The V_Al–Y_Al center in 2H-AlN (charge -1, spin 1, about Cs symmetry, nucleus: N with 2 Al at 1.78 to 1.79 Å and 1 Y at 2.10 Å, 3.16 Å from the atom with the most spin) was studied in HSE06 (remark: the sign means little, as η is near 1), where its CQ(¹⁴N) equals 2.39 MHz and its asymmetry parameter η equals 0.91.